Computed values

Task: estimate the r2SCAN with semicore states result for an In atom (bonded to 5 O at 2.07 to 2.29 Å) in amorphous indium zinc oxide with an atomic In:Zn ratio of 1:1 (defect-free, melt-quenched sample 4) (remark: such values missed their lab check, which had only other elements; a learned potential made the glass).
Answer: ¹¹⁵In C_Q -199 MHz

Task: estimate the r2SCAN+rVV10 result for an isolated slab with 6 metal-atom layers built from bulk P21/c HfO2 in the (100) orientation (adsorbate density 3 H2O/27 Å² on each face) (remark: not checked against measurements; some molecules are loosely bound and turn easily; sensitive to the arrangement of H).
Answer: avg. O bond length (O CN = 4, higher-E_vac side) 2.18 Å, mean QTAIM charge of O coordinated by 4 cations at the surface with the higher vacuum level -1.35 e, ⟨d(OH–cation)⟩ for OH bound to 1 cation (higher-vacuum-level surface) 2.03 Å, mean QTAIM charge of OH bonded to 1 cation at the surface with the higher vacuum energy level -0.66 e, average bond length of 2-fold cation-coordinated OH at the termination with the higher vacuum level 2.11 Å and mean net charge per OH from Bader analysis (bound to 2 cations, higher-vacuum-level face) -0.67 e

Q: What does r2SCAN + Boltzmann transport with a constant mean free path give for the vanadium boride V3B2 (P4/mbm) (relaxed using the r2SCAN functional) (remark: this method missed its lab check)?
A: The initial slope dρ_H/dB of the ordinary Hall resistivity for B ∥ a at 295 K (negative if electron-like) is 2.67 ×10⁻¹⁰ m³/C, the 295 K low-field ordinary Hall coefficient (B along c, electrons negative, holes positive) is 2.76 ×10⁻¹⁰ m³/C and the orientation-averaged normal Hall coefficient at 295 K (low field, negative for n-type conduction) is 2.70 ×10⁻¹⁰ m³/C.

Task: estimate the rev-vdW-DF2 result for a single In adatom on α-cristobalite SiO2(101) with 4.9 F per nm² (unreacted on the surface) (remark: the same calculation in r2SCAN+rVV10 missed its lab check).
Answer: −E_ads, relative to the free atom (positive for stable adsorption) 0.27 eV